Within vdW-DF-cx, Ag₃TlTiS₄ (space group P-43m, no. 215) is found to have an average volume per atom of 24.9 A^3/atom. Within PET-OMat-S (machine-learned potential), Nb₂CoRh₅ (space group I4/mmm, no. 139) is found to have an average volume per atom of 14.4 A^3/atom. Within r2SCAN+D3(BJ)-ATM, Cs2Rb2BeAsP (space group R3m) (+0.75% biaxial strain in the (0001) plane) is found to have an average volume per atom of 39.5 A^3/atom. Within PET-OMAD-S (machine-learned potential), LaScZn₂ (space group Fm-3m, no. 225) is found to have an average volume per atom of 21.7 A^3/atom.